DFT results

formula & system & theory & remark & isotropic component of the ¹⁷⁷Hf hyperfine tensor [MHz] & axial part (A∥ − A$_{iso}$)/2 of the ¹⁷⁷Hf hyperfine tensor [MHz] \\
\hline
monoclinic HfO$_{2}$ & Zr–Ca complex (ZrHf–CaHf), charge -1, spin 1/2, about C1 symmetry, nucleus: Hf with 7 O at 2.03 to 2.27 Å, 3.99 Å from the atom with the most spin & r2SCAN on HSE06 geometries & this charge is never the stable one; the isotropic part lacks core polarization & 5.61 & 3.67 \\